Calculated properties

1. Si in place of Al paired with C in place of N at the 180° domain wall on (21-30) in wurtzite AlN, an IDB* with a kink every 2½ cells, whose step moves those kinks, charge 0, defect at (0.333, 0.667, 0) and (-0.333, 0.333, 0) of the non-polar parent's cell, one defect per 82 Å² of wall: r²SCAN+rVV10 shortest bond length of Si at its most favourable position at the domain wall 1.78 angstrom, Si Bader charge at the energetically favored wall site 3.10 e, shortest bond length of C at its most favourable position at the domain wall 1.78 angstrom, C Bader charge at the energetically favored wall site -3.05 e, minimum Si bond length in the lower-energy domain 1.78 angstrom, Bader charge of Si in its preferred domain 3.08 e
2. Si in place of Hf at the 180° domain wall on (010) in polar orthorhombic (Pca21) HfO2, with the tetragonal pattern kept and the polar layers in register, at -1% biaxial strain across the polar axis, charge 0, defect at (0, 0, 0) of the non-polar parent's cell, one defect per 53 Å² of wall: r²SCAN+rVV10 shortest bond length of Si at its most favourable position at the domain wall 1.67 angstrom, Si Bader charge at the energetically favored wall site 3.30 e, minimum Si bond length in the lower-energy domain 1.68 angstrom, Bader charge of Si in its preferred domain 3.28 e
3. Si substituting for Ga at the 180° domain wall on (10-10) in wurtzite GaN, zigzag inversion domain boundary (IDB*), charge state q = +1, one defect per 99 Å² of wall: r²SCAN+rVV10 shortest bond length of Si at its most favourable position at the domain wall 1.77 angstrom, Si Bader charge at the energetically favored wall site 3.15 e, minimum Si bond length in the lower-energy domain 1.78 angstrom, Bader charge of Si in its preferred domain 3.14 e